Computed values

DFT (LDA) run on NbWMn2 (P4/mmm), P4/mmm ordered phase, 67% dissimilar pairs (remark: doubtful: it includes the strain energy of another functional's geometry) finished: energy of formation = -0.01 eV/atom
DFT-HSE06 run on IrCo6Ni5 (Cmmm) (remark: doubtful: it includes the strain energy of another functional's geometry) finished: energy of formation = -0.10 eV/atom
DFT-PBEsol run on perovskite MgGeO3 finished: energy of formation = -2.18 eV/atom; vs experimental value: MgGeO3 (phase not stated): formation enthalpy -1208.3 kJ/mol, or -2.5046 eV/atom (298 K)
DFT-r2SCAN run on Na2Li2HfS2O2 (C2/m) finished: energy of formation = -2.06 eV/atom
SevenNet-0 (machine-learned potential) run on TiTaNiAl5 (P4/mmm) finished: energy of formation = -0.34 eV/atom
TPSS run on HgIn4P4Se (R3m) (remark: doubtful: it includes the strain energy of another functional's geometry) finished: energy of formation = -0.20 eV/atom
DFT-r2SCAN run on CaIrCoSi2 (C2) finished: energy of formation = -0.79 eV/atom
DFT-HSE06 run on Co6ZnGe (P4/mmm), spins ferromagnetic (remark: doubtful) finished: energy of formation = -0.14 eV/atom